First-principles data

BaAl2Te4 (P4/nbm) by r2SCAN+rVV10 -> crystal density 4.73 g/cm^3, E_hull (compound itself excluded from the hull) -70 meV atom⁻¹, E_coh 3.86 eV/atom
ScGdO2 (#166) by r2SCAN -> crystal density 5.59 g/cm^3, E_hull (compound itself excluded from the hull) 101 meV atom⁻¹, E_coh 6.52 eV/atom
AuLa3Cl3 (#214) by r2SCAN+rVV10 -> crystal density 5.57 g/cm^3, E_coh 4.77 eV/atom, N(EF) 0.85 per eV per atom
Dy3S2Cl5 (#62) by r2SCAN+rVV10 -> crystal density 5.29 g/cm^3, E_hull (compound itself excluded from the hull) -2 meV atom⁻¹
Co2Gd (#227) by r2SCAN -> crystal density 9.74 g/cm^3, E_hull (compound itself excluded from the hull) 8 meV atom⁻¹, E_coh 4.57 eV/atom, N(EF) 1.01 per eV per atom [experimental value: density = 9.6 g/cm³]
La6GeSb2 (#38) by r2SCAN+rVV10 -> crystal density 6.63 g/cm^3, E_hull (compound itself excluded from the hull) 14 meV atom⁻¹, E_coh 4.86 eV/atom, N(EF) 0.49 per eV per atom
Co2Pt3 (I4/mmm) by r2SCAN -> crystal density 16.98 g/cm^3, E_hull (compound itself excluded from the hull) 3 meV atom⁻¹, E_coh 5.44 eV/atom, N(EF) 0.68 per eV per atom
NiAs-type palladium monoantimonide by r2SCAN+rVV10 -> crystal density 9.31 g/cm^3, E_hull (compound itself excluded from the hull) -28 meV atom⁻¹, E_coh 4.05 eV/atom, N(EF) 0.40 per eV per atom [experimental value: density = 9.41 g/cm³ (sudburyite, calculated from X-ray cell)]
MnGdO4 (#141) by r2SCAN+U -> crystal density 5.66 g/cm^3, E_hull (compound itself excluded from the hull) 106 meV atom⁻¹
V4RbO8 (#87) by r2SCAN -> crystal density 4.73 g/cm^3, E_hull (compound itself excluded from the hull) 20 meV atom⁻¹, E_coh 5.85 eV/atom, N(EF) 0.46 per eV per atom
Ba4BiS2 (Cmcm) by LDA -> crystal density 5.41 g/cm^3, E_hull (compound itself excluded from the hull) 49 meV atom⁻¹, N(EF) 0.72 per eV per atom
V5Cs2O13 (#107) by r2SCAN+U+rVV10 -> crystal density 3.55 g/cm^3, E_hull (compound itself excluded from the hull) 13 meV atom⁻¹ [experimental value: density = 3.39 g/cm³ (tetragonal)]
TiV7 (R-3m) by r2SCAN -> crystal density 5.96 g/cm^3, E_hull (compound itself excluded from the hull) 28 meV atom⁻¹, E_coh 4.65 eV/atom, N(EF) 1.36 per eV per atom
Sn2Zn2Sb3P (#5) by r2SCAN -> crystal density 5.47 g/cm^3, E_hull (compound itself excluded from the hull) 22 meV atom⁻¹, E_coh 2.69 eV/atom
Ti2ScN2 (#12) by r2SCAN -> crystal density 4.62 g/cm^3, E_hull (compound itself excluded from the hull) 70 meV atom⁻¹, E_coh 6.27 eV/atom, N(EF) 0.34 per eV per atom
HgSb2O6 (#162) by r2SCAN -> crystal density 7.48 g/cm^3, E_hull (compound itself excluded from the hull) -12 meV atom⁻¹, E_coh 3.76 eV/atom